{"formula": "reaction Ru(CH2CHCH2)* + O* → Ru* + CH2CHCH2O* on Ru(0001)", "xc": "harmonic transition-state theory on optB88-vdW//rev-vdW-DF2", "remark": "the same calculation in rev-vdW-DF2 missed its lab check on barriers; the saddle is only one stage's, and another may be higher; DFT didn't follow the whole path", "log10 of the forward rate constant in s⁻¹ (200 °C, per site at unit coverages)": -9.6, "log10 of the forward rate constant in s⁻¹ (300 °C, per site at unit coverages)": -5.8, "log10 of the forward rate constant in s⁻¹ (400 °C, per site at unit coverages)": -3.1, "log10 of the backward rate constant in s⁻¹ (300 °C, per site at unit coverages)": 4.2}
{"formula": "the reaction cyclo[C(CHCH)CHCHCHCHCH]* + O* → cyclo[C(CCH)CHCHCHCHCH]* + OH* on Mo(110)", "xc": "harmonic transition-state theory on rev-vdW-DF2", "remark": "this method missed its lab check on barriers", "log10 of the forward rate constant in s⁻¹ (200 °C, per site at unit coverages)": -5.5, "log10 of the forward rate constant in s⁻¹ (300 °C, per site at unit coverages)": -2.2, "log10 of the forward rate constant in s⁻¹ (400 °C, per site at unit coverages)": 0.2, "log10 of the backward rate constant in s⁻¹ (300 °C, per site at unit coverages)": 1.6}